Crystal, Symmetry, Case, Method, Remark, Static dielectric constant, expt.
Na2ThBr2I4, C2/m, -, r2SCAN, -, 6.0, -
Zn2Si2PAs3, C2, "+3% (001) biaxial strain, out-of-plane dimension fixed", r2SCAN, -, 13.1, -
potassium hexafluorotantalate, R-3m, -, r2SCAN, -, 6.9, -
NaCaIrH6, F-43m, -, N12, -, 8.7, -
RbNaAuSb, Ama2, -, r2SCAN, doubtful, 15.4, -
vacancy-ordered double perovskite cesium zirconium bromide, -, in the Rb2ZrBr6 lattice, r2SCAN+D3(BJ), -, 6.2, -
magnesium tungsten oxide, I41/a, -, r2SCAN, -, 18.8, "MgWO4 (P2/c): static permittivity = 18 (298 K, component eps11, 5-500 kHz)"
ordered Hf0.5Zr0.5O2, Pc, biaxially strained by +0.5% in the (001) plane, PBEsol, -, 24.7, "Hf0.5Zr0.5O2 (alloy): static permittivity = 61 (10 nm film, 1 kHz, zero bias, oxygen-deficient (0.1 s ozone dose), mixed orthorhombic/tetragonal, small-signal capacitance)"